Computed values

Sn2Ge2SSe3 (Cmmm)
functional: hybrid DFT (HSE06)
computed electronic band gap: 0.00 eV

SnTi2Te3Se3 (P3m1), on the lattice of SnPd2Te3Se3
functional: HSE06+D3(BJ)
computed electronic band gap: 0.00 eV